Computed values

DFT (r2SCAN) gives monoclinic WTi (No. 11) a 3d-projected electron count per Ti site in the occupied bands of 2.9, a band center ε_3d − E_F of occupied Ti states of -1.39 eV, a 5d-projected electron count per W site in the occupied bands of 5.1 and a band center ε_5d − E_F of occupied W states of -2.16 eV.

DFT (r2SCAN) gives tetragonal Pt3Mg2Y (No. 123) a 4d-projected electron count per Y site in the occupied bands of 2.2, a band center ε_4d − E_F of occupied Y states of -3.24 eV, a 5d-projected electron count per Pt site in the occupied bands of 9.3 and a band center ε_5d − E_F of occupied Pt states of -3.40 eV.

r2SCAN+U predicts that orthorhombic Ti2AlO5 (No. 63) has a 3p-projected electron count per Al site in the occupied bands of 0.6, a band center ε_3p − E_VBM of occupied Al states of -6.97 eV, a 3d-projected electron count per Ti site in the occupied bands of 2.0, a band center ε_3d − E_VBM of occupied Ti states of -5.15 eV, a 2p-projected electron count per O site in the occupied bands of 5.0 and a band center ε_2p − E_VBM of occupied O states of -5.65 eV.

DFT (r2SCAN) gives cubic Ti3MgN (No. 221) a 3d-projected electron count per Ti site in the occupied bands of 2.9, a band center ε_3d − E_F of occupied Ti states of -1.71 eV, a 2p-projected electron count per N site in the occupied bands of 4.2 and a band center ε_2p − E_F of occupied N states of -5.37 eV.

DFT (r2SCAN) predicts that tetragonal Zn2AuTa (No. 99) has a 5d-projected electron count per Ta site in the occupied bands of 4.4, a band center ε_5d − E_F of occupied Ta states of -2.30 eV, a 5d-projected electron count per Au site in the occupied bands of 9.6, a band center ε_5d − E_F of occupied Au states of -5.33 eV, a 3d-projected electron count per Zn site in the occupied bands of 10 and a band center ε_3d − E_F of occupied Zn states of -7.86 eV.

DFT (r2SCAN) predicts that half-Heusler BiNiTm has a 6p-projected electron count per Bi site in the occupied bands of 3.7 and a band center ε_6p − E_VBM of occupied Bi states of -3.48 eV.

DFT (r2SCAN) gives Sc2Ni2In (Cmmm) a 5p-projected electron count per In site in the occupied bands of 2.5 and a band center ε_5p − E_F of occupied In states of -2.46 eV.

DFT (r2SCAN) gives Sc5Rh6Au (Immm) a 3d-projected electron count per Sc site in the occupied bands of 1.8, a band center ε_3d − E_F of occupied Sc states of -2.52 eV, a 4d-projected electron count per Rh site in the occupied bands of 8.5, a band center ε_4d − E_F of occupied Rh states of -2.45 eV, a 5d-projected electron count per Au site in the occupied bands of 9.6 and a band center ε_5d − E_F of occupied Au states of -4.66 eV.

DFT (r2SCAN) gives monoclinic Ni2TbB2 (No. 15) a 5d-projected electron count per Tb site in the occupied bands of 2.1, a band center ε_5d − E_F of occupied Tb states of -3.14 eV, a 3d-projected electron count per Ni site in the occupied bands of 8.7, a band center ε_3d − E_F of occupied Ni states of -2.71 eV, a 2p-projected electron count per B site in the occupied bands of 2.7 and a band center ε_2p − E_F of occupied B states of -4.10 eV.

DFT (r2SCAN) predicts that monoclinic ZnPd (No. 12) has a 4d-projected electron count per Pd site in the occupied bands of 9.6, a band center ε_4d − E_F of occupied Pd states of -3.07 eV, a 3d-projected electron count per Zn site in the occupied bands of 10 and a band center ε_3d − E_F of occupied Zn states of -7.39 eV.

DFT (r2SCAN) gives CaNiAl9 (P63/mmc) a 3d-projected electron count per Ni site in the occupied bands of 8.9, a band center ε_3d − E_F of occupied Ni states of -3.08 eV, a 3p-projected electron count per Al site in the occupied bands of 2.2 and a band center ε_3p − E_F of occupied Al states of -3.93 eV.

DFT (r2SCAN) predicts that orthorhombic SnZn2Ag5 (No. 71) has a 5p-projected electron count per Sn site in the occupied bands of 3.1 and a band center ε_5p − E_F of occupied Sn states of -3.47 eV.